First-principles data

the gas-phase dissociation SnCl2Br2⁻ → SnClBr2 + Cl⁻ / ωB97M-V//ωB97X-D3(BJ) (remark: not checked against measurements) / dissociation energy at 0 K: 2.49 eV
Mg-doped tetragonal (P42/nmc) HfO2 with Mg on 6.25% of cation sites and compensating vacancies on 3.12% of O sites, no applied stress, one SQS realization with cell contents Hf30Mg2O62 / r2SCAN+rVV10 (remark: not checked against measurements; the tetragonal cell is distorted, and is tetragonal only on average) / shortest cell edge in the pseudocubic setting: 5.059 Å / intermediate pseudo-cubic cell parameter: 5.061 Å / longest cell edge in the pseudocubic setting: 5.133 Å
surface reaction Al(CH3CH(CH2)CH3)3F(ads) + TiF3(ads) → Al(CH3CH(CH2)CH3)2F(ads) + Ti(CH3CH(CH2)CH3)F3(ads) on Al3Ti(110) with Al termination / RPBE//rev-vdW-DF2 (remark: the barrier may be too low, as DFT didn't follow the whole path) / activation barrier from reactants adsorbed at infinite separation: 0.50 eV
boron nitride in #216, complex of oxygen replacing nitrogen and carbon replacing nitrogen, charge 0, atom: O with 4 B at 1.59 to 1.74 Å, part of the defect / PBEsol ΔSCF on r2SCAN geometries (remark: such values missed their lab check) / O 1s binding energy minus that of oxygen substituting for nitrogen in charge state +1: -0.87 eV
InCl3 adsorbed on OH-terminated amorphous SiO2 (4.1 OH nm⁻²), molecular adsorbate, areal density 0.69 nm⁻² / RPBE-D3//r2SCAN+rVV10 (remark: the same calculation in r2SCAN+rVV10 missed its lab check; one small patch, and a learned potential made the glass; counts from the monomer, though the vapour can be largely dimers; the surface is metastable, as it has a lower form) / adsorption energy E_ads (negative = exothermic): -1.11 eV
SiH2Cl2/fluorinated m-ZrO2(-111) (18.0 F nm⁻²), molecular adsorbate, areal density 0.75 nm⁻² / HSE06-D3//r2SCAN+rVV10 (remark: not checked against measurements; the surface is metastable, as it has a lower form) / adsorption energy E_ads (negative = exothermic): -0.55 eV
gaseous SiI3N(CH3)2, at 10 Pa with 100 Pa N2 as the bath gas / unimolecular rate theory on ωB97M(2)//PBE0-D3(BJ) (remark: the same calculation in ωB97M-V missed its lab check on main-group rates) / upper-limit log10 k_tot (k_tot in s⁻¹), single-step unimolecular dissociation, all channels, 100 °C: -23.2 / upper-limit log10 k_tot (k_tot in s⁻¹), single-step unimolecular dissociation, all channels, 200 °C: -14.6 / upper-limit log10 k_tot (k_tot in s⁻¹), single-step unimolecular dissociation, all channels, 300 °C: -9.1 / upper-limit log10 k_tot (k_tot in s⁻¹), single-step unimolecular dissociation, all channels, 400 °C: -5.1 / minimum possible temperature for the overall single-step unimolecular decomposition rate to reach 0.01 s⁻¹: 510 °C
antipolar orthorhombic (Pbca) HfO2 with Al on 6.25% of the cation sites and compensating vacancies on 1.56% of the O sites, clamped to the polar phase's (111) plane at +1% biaxial strain, in its own lowest orientation, one quasi-random Hf30Al2O63 cell / r2SCAN+rVV10 (remark: not checked against measurements) / relative energy (polar Pca2_1 film = 0): 0.9 meV per formula unit
rock salt GaN with Zr on 18.8% of the cation sites and compensating vacancies on 6.25% of the cation sites, stress-free, one quasi-random Ga36Zr9N48 cell / HSE06 on r2SCAN+rVV10 geometries (remark: the same calculation in r2SCAN+rVV10 missed its lab check) / total energy relative to the wurtzite structure: 489.0 meV per formula unit
Cl-passivated Si(001)-2×1, band of the Si-Cl stretch of Cl bonded to Si (one mode per cell) at the reacting site before the step H(g) + Cl* → HCl(g) (at a surface Si atom), cell area 2.4 nm² / rev-vdW-DF2 / average interatomic distance in the bonds that stretch: 2.074 Å
IrSi in Pnma, free-standing 0.42 nm diameter [001] nanowire, 6 atoms per repeat, as Ir3Si3 / RPBE on rescaled r2SCAN geometries (remark: not checked against measurements; partly reconstructed from the ideal cut) / energy per atom relative to the bulk crystal at 0 K: 1.596 eV per atom / excess energy per unit nominal surface area at 0 K: 1.84 J/m^2
B at the Mo(110)/TiN(111) coincidence interface with N-terminated TiN, areal solute density 1/0.98 nm⁻², commensurate 14:13 surface cells, θ = 0.8°, ε(TiN) = 0.2%, -2.7% / PBEsol (remark: not checked against measurements; an idealized interface, with no sites tried inside the TiN) / solute trapping energy at the most stable trap site relative to an interstitial site in bulk Mo, negative if trapped: -1.54 eV
Al2Sc in #227, random substitution of scandium by aluminum, mean over directions with stationary atoms, defect-to-lattice-site ratio 5.9:100, or 18% of the scandium positions / r2SCAN + Kubo-Greenwood on PBEsol geometries (remark: not checked against measurements) / residual (zero-temperature) resistivity: 64.9 uOhm cm / residual resistivity per unit defect concentration: 11 μΩ cm per % of sites
β-Ga2O3 in C2/m, Mo on Ga's site, in its lowest form at each charge / r2SCAN (remark: its two charges lie on unlike sites or axes; not checked against measurements) / (3+/2+) CTL above the VBM: 0.67 eV / pressure derivative of the (+3/+2) level position above the valence-band maximum: -20 meV/GPa / pressure dependence of the (+3/+2) level depth below EC, d(EC − ET)/dP: 65 meV/GPa
free-standing (011) slab of polar orthorhombic (Pca21) Hf0.5Zr0.5O2 with 8 cation layers, c-axis polarization, alternating hafnium and zirconium planes, uptake of 2 H2O per face, negative face gaining 1 H⁺ from the positive face, both per 37 Å² cell / r2SCAN+rVV10 (remark: not checked against measurements; sensitive to the arrangement of H) / vacuum level (VL) offset of the +P face with respect to the −P face: 1.36 eV
a 5-atom Ag cluster on bare monoclinic HfO2(-111), lowest flat-lying form / r2SCAN+rVV10 / d_min(Ag-Ag) in the cluster: 2.61 Å / minimum distance to surface O atoms: 2.28 Å / Σq_Bader over the cluster atoms: 0.15 e / sum of the Hirshfeld spin moments of the cluster atoms: 0.7 μB / cluster adhesion energy referenced to the unrelaxed gas-phase cluster in its supported shape (positive means bound): 3.22 eV
beta-Si3N4 in P63/m, C on N's site next to interstitial H, charge 0, on the N site with 3 Si at 1.73 to 1.74 Å, atom: N with 3 Si at 1.72 to 1.74 Å, 2.5 Å from the defect / PBEsol ΔSCF on r2SCAN geometries (remark: such values missed their lab check) / N 1s core-level shift relative to the same site in the perfect crystal: -0.09 eV / N 1s binding energy minus its site-averaged value in the defect-free lattice: 0.00 eV
Mn at the Σ7 (321) symmetric tilt boundary with a [-111] tilt axis in fcc iridium, taking the place of iridium atoms, 1.21 solute atoms per square nanometre / PBEsol + Landauer transport (remark: the same calculation in r2SCAN missed its lab check on pure metals' clean boundaries; what a magnetic solute adds depends strongly on the functional; may not be converged) / RA of the spin-up channel alone: 1.50 fΩ m² / AR_↓: 1.53 fΩ m²
bare TiN(100), reaction Ru(dmbd)(CO)3 → Ru(dmbd)(CO)2* + CO* (Ru(dmbd)(CO)3 = tricarbonyl(2,3-dimethylbutadiene)ruthenium) at a full inhibitor layer of butylphosphonic acid (bound by BuPO3H2 → PC4H10O3* + ½ H2; 5.6 per nm²), less one molecule per cell,, 1.78 nm² cell, gas at 10 Pa / transition-state theory on optB88-vdW//r2SCAN+rVV10 (remark: not checked against measurements; from a constrained structure, not a true saddle; with estimated vibrations) / log10 of the reaction probability per impingement at T = 250 °C: -44.2
reaction BCl2(OH)(g) + e⁻ → BCl(OH)⁺(g) + Cl(g) + 2e⁻ / CCSD(T)//ωB97X-D3(BJ) (remark: not checked against measurements) / thermochemical threshold Eth(0 K): 12.19 eV
N-doped anatase TiO2 (2 N on O sites and 1 O vacancy per 8 formula units), stress-free C2/m cell, most stable atomic arrangement found, axes from the ideal anatase unit cell (a ≤ b) / LDA (remark: not checked against measurements) / unit cell parameter a: 3.691 Å / cell parameter along the b axis: 3.846 Å / unit cell parameter c: 9.768 Å / formula-unit volume: 34.64 Å3 / max. cell-angle deviation from 90°: 2.2 deg
amorphous InGaZnO4 with a low mass density of 5.24 g cm⁻³, H on metal at an O vacancy holding one H (charge -1; with two electrons trapped on metals) / r2SCAN (remark: such values missed their lab check, which had only other elements; a learned potential made the glass; some sites may ionize in a larger cell; some sites include a lasting rearrangement of the glass; most sites are probably less stable than at charge +1) / arithmetic mean of the ²H C_Q magnitudes at 24 sites: 0.069 MHz / min abs(C_Q) for ²H over 24 sites: 0.040 MHz / unsigned quadrupolar coupling C_Q of the ²H nucleus, greatest value among 24 sites: 0.094 MHz / ²H C_Q magnitude std. dev. (1σ, 24 sites): 0.015 MHz / size of the quadrupole coupling C_Q of ²H (mean over the 4 sites where it's bonded to 1 Ga): 0.077 MHz / size of the quadrupole coupling C_Q of ²H (mean over the 9 sites where it's bonded to 1 Ga and 1 Zn): 0.071 MHz
gas-phase reaction Si(OCH3)3(CH2CH2CH3) + Si(O)(OSiH3)3 → Si(OCH3)3(CHCH2CH3) + Si(OH)(OSiH3)3, second reactant: a molecular model of a non-bridging oxygen, which is an Si-O radical; surface modeled: silica / ωB97X-D3(BJ) / length of the new oxygen–hydrogen bond in the second reaction product: 0.96 Å / Mayer bond order (MBO) of the newly formed O–H bond in the second product: 0.93 / Hirshfeld atomic charge of oxygen at the reaction centre in the second product: -0.31 e
BHCl* → BH* + Cl* on Cu(111) / rev-vdW-DF2 / B-Cl separation at the saddle point for the dissociating bond: 2.33 Å / modulus of the imaginary harmonic frequency of the transition structure on a rigid slab: 174 cm-1 / Bader charge on the adsorbate in the transition state (net): -0.40 e / ZPE correction to the forward barrier: -0.02 eV